DFT results

When W incorporated on the Si sublattice (WSi) in zirconium silicate (ZrSiO$_4$) [I4$_1$/amd] (1 in 6) is calculated with DFT (r2SCAN), the net magnetic moment of the simulation cell (spin only) is 2 μ_B and the max. atomic spin moment m$_s$ is 1.331 μ_B.
We ran DFT (r2SCAN) on Nb incorporated on the Si sublattice (NbSi) (6-fold site) in benitoite-type BaSi$_4$O$_9$ (1 in 8) and found that its net magnetic moment of the simulation cell (spin only) is 1 μ_B and its max. atomic spin moment m$_s$ is 0.590 μ_B.
We ran DFT (r2SCAN) on Cu incorporated on the Co sublattice (CuCo) in cobalt chromite (CoCr$_2$O$_4$) [I4$_1$/amd] (1 in 4) and found that its net magnetic moment of the simulation cell (spin only) is 14 μ_B and its max. atomic spin moment m$_s$ is 2.829 μ_B.
When neutral interstitial Tl (Tl$_{i}$) in Ag1 F6 Na2 Tl1 [R3] (30-atom cell) is calculated with DFT (PBEsol) (remark: doubtful), the net magnetic moment of the simulation cell (spin only) is 0.122 μ_B and the max. atomic spin moment m$_s$ is 0.032 μ_B.
We ran TM on a neutral vacant Cr site (VCr) in potassium chromite (KCrO$_2$) [P6$_3$/mmc] (32-atom cell) (remark: not the ground state) and found that its net magnetic moment of the simulation cell (spin only) is 18 μ_B and its max. atomic spin moment m$_s$ is 2.776 μ_B.
When neutral interstitial O (O$_{i}$) in Al1 I1 O6 Ra1 [P312] (27-atom cell) is calculated with SCAN (remark: doubtful: the cell's symmetry or starting geometry may have kept it from a lower structure), the net magnetic moment of the simulation cell (spin only) is 2 μ_B and the max. atomic spin moment m$_s$ is 1.305 μ_B.
When Nb incorporated on the U sublattice (NbU) in cesium uranate (Cs$_2$UO$_4$) [I4/mmm] (1 in 5) is calculated with DFT (PBEsol), the net magnetic moment of the simulation cell (spin only) is 1 μ_B and the max. atomic spin moment m$_s$ is 0.113 μ_B.
When Ga incorporated on the Cu sublattice (GaCu) in Cu1 Fe1 Pt6 [P4/mmm] (1 in 4) is calculated with DFT (r2SCAN) (remark: doubtful), the net magnetic moment of the simulation cell (spin only) is 18.34 μ_B.
When Bi incorporated on the Ge sublattice (BiGe) in zinc germanate (Zn$_2$GeO$_4$) [I4$_1$/amd] (1 in 4) is calculated with DFT (PBEsol) (remark: doubtful), the net magnetic moment of the simulation cell (spin only) is 0.208 μ_B and the max. atomic spin moment m$_s$ is 0.033 μ_B.
We ran DD-RSH-CAM on a neutral vacant Sr site (VSr) (8-fold site) in ordered SrHf$_{0.75}$Ti$_{0.25}$O$_3$ [P$\bar{1}$] (40-atom cell) (remark: doubtful) and found that its net magnetic moment of the simulation cell (spin only) is 2 μ_B.
When Ti incorporated on the As sublattice (TiAs) in As1 Br6 Fr2 Na1 [Fm$\bar{3}$m] (1 in 4) is calculated with DFT (PBEsol), the net magnetic moment of the simulation cell (spin only) is 1 μ_B and the max. atomic spin moment m$_s$ is 0.891 μ_B.
When vanadium incorporated on the W sublattice (next to 6 Se) in ordered W$_{0.75}$Mo$_{0.25}$Se$_{0.75}$Te$_{1.25}$ [P3m1] (1 in 9) is calculated with DFT (r2SCAN) (remark: doubtful), the net magnetic moment of the simulation cell (spin only) is 0.239 μ_B and the max. atomic spin moment m$_s$ is 0.420 μ_B.
When a neutral vacant Zn site (VZn) in As1 Cs1 Zn1 [P$\bar{6}$m2] (36-atom cell) is calculated with SOGGA (remark: doubtful: the moment doesn't fit the electron count, so bands are partly filled on this k-mesh), the net magnetic moment of the simulation cell (spin only) is 0.505 μ_B and the max. atomic spin moment m$_s$ is 0.046 μ_B.
We ran DFT (LDA) on a Mo substitutional (MoGe) in germanium (Ge) [P$\bar{3}$m1] (1 in 36) (remark: doubtful: the moment doesn't fit the electron count, so bands are partly filled on this k-mesh) and found that its net magnetic moment of the simulation cell (spin only) is 0.772 μ_B and its max. atomic spin moment m$_s$ is 0.616 μ_B.
We ran DFT (PBEsol) on a neutral vacant Rb site (VRb) in Au1 Bi2 Cs3 Rb2 [R$\bar{3}$m] (32-atom cell) (remark: doubtful) and found that its net magnetic moment of the simulation cell (spin only) is 0.427 μ_B and its max. atomic spin moment m$_s$ is 0.025 μ_B.
We ran DFT (PBEsol) on a neutral Co antisite on the Ge site (CoGe) in Ba2 Co1 Ge2 O7 [P$\bar{4}$2$_1$m] (24-atom cell) and found that its net magnetic moment of the simulation cell (spin only) is 11 μ_B and its max. atomic spin moment m$_s$ is 2.634 μ_B.
We ran BEEF-vdW on Ag5 Nb2 S8 Zn1 [C222] (far pair) and found that its net magnetic moment of the simulation cell (spin only) is 2.001 μ_B and its max. atomic spin moment m$_s$ is 0.314 μ_B.
We ran rVV10 on a neutral vacant S site (VS) (site 7 of 7) in ordered HfSnS$_{3.5}$Se$_{0.5}$ [Pm] (24-atom cell) (remark: doubtful) and found that its net magnetic moment of the simulation cell (spin only) is 0.218 μ_B and its max. atomic spin moment m$_s$ is 0.032 μ_B.
We ran DFT (r2SCAN) on Sn incorporated on the vanadium sublattice (Sn$_{V}$) in iron vanadate (FeVO$_4$) [I$\bar{4}$m2] (1 in 4) and found that its net magnetic moment of the simulation cell (spin only) is 1 μ_B and its max. atomic spin moment m$_s$ is 3.752 μ_B.
We ran r²SCAN+D4 on P substituting for S (site 2 of 3) in Cd5S3Te2 [Cm] (1 in 9) (remark: doubtful: the moment doesn't fit the electron count, so bands are partly filled on this k-mesh) and found that its net magnetic moment of the simulation cell (spin only) is 0.552 μ_B and its max. atomic spin moment m$_s$ is 0.115 μ_B.
We ran HLE17 on H substituting for O in stishovite (SiO2) [P42/mnm] (6.25% H) and found that its net magnetic moment of the simulation cell (spin only) is 1 μ_B and its max. atomic spin moment m$_s$ is 0.238 μ_B.
We ran HLE17 on Bi substituting for Te (site 1 of 2) in BaIn2Te4 [Cccm] (1 in 16) and found that its net magnetic moment of the simulation cell (spin only) is 1 μ_B and its max. atomic spin moment m$_s$ is 0.443 μ_B.
When Ga substituting for Co in Mg2FeCo3 [R-3m] (1 in 12) is calculated with DFT (LDA) (remark: doubtful), the net magnetic moment of the simulation cell (spin only) is 18.26 μ_B.
When a neutral vacant Si site (VSi) (site 2 of 5) in ordered Ge$_{0.2}$Si$_{0.8}$ [I$\bar{4}$m2] (50-atom cell) is calculated with hybrid DFT (HSE06), the net magnetic moment of the simulation cell (spin only) is 2 μ_B and the max. atomic spin moment m$_s$ is 0.120 μ_B.
When a neutral vacant Ra site (VRa) in O4 Ra2 Zr1 [I4/mmm] (35-atom cell) is calculated with mBEEF, the net magnetic moment of the simulation cell (spin only) is 2 μ_B and the max. atomic spin moment m$_s$ is 0.212 μ_B.
We ran DFT (PBEsol) on a neutral Fe vacancy in ZrFe [Pm-3m] (32-atom cell) (remark: doubtful) and found that its net magnetic moment of the simulation cell (spin only) is 0.566 μ_B.
When Ge incorporated on the In sublattice (GeIn) (site 2 of 3) in As1 In3 Se4 Zn1 [P1] (1 in 12) is calculated with DFT (r2SCAN) (remark: doubtful: the moment doesn't fit the electron count, so bands are partly filled on this k-mesh), the net magnetic moment of the simulation cell (spin only) is 0.889 μ_B and the max. atomic spin moment m$_s$ is 0.143 μ_B.
When a neutral Zn vacancy (site 1 of 3) in Cd2Zn3SSe4 [R3m] (30-atom cell) is calculated with DFT (r2SCAN) (remark: doubtful: the moment doesn't fit the electron count, so bands are partly filled on this k-mesh), the net magnetic moment of the simulation cell (spin only) is 0.835 μ_B and the max. atomic spin moment m$_s$ is 0.131 μ_B.
When Tl substituting for Sn in a sheet of SnPS3 (16.7% Tl) is calculated with SCAN (remark: doubtful), the net magnetic moment of the simulation cell (spin only) is 0.500 μ_B and the max. atomic spin moment m$_s$ is 0.058 μ_B.
We ran DFT (PBEsol) on vanadium incorporated on the Ti sublattice in Au1 Co4 Ti1 [F$\bar{4}$3m] (1 in 4) (remark: doubtful: two programs disagree under PBEsol) and found that its net magnetic moment of the simulation cell (spin only) is 18.81 μ_B.
We ran r²SCAN+D3(BJ)-ATM on Au incorporated on the Zn sublattice (AuZn) in Ba1 La2 O5 Zn1 [I4/mcm] (1 in 4) and found that its net magnetic moment of the simulation cell (spin only) is 1 μ_B and its max. atomic spin moment m$_s$ is 0.247 μ_B.
When Mn incorporated on the Fe sublattice (MnFe) in Fe1 La1 O6 Sn1 Sr1 [Pc] (1 in 4) is calculated with r²SCAN+rVV10 (remark: not the ground state), the net magnetic moment of the simulation cell (spin only) is 19 μ_B and the max. atomic spin moment m$_s$ is 4.049 μ_B.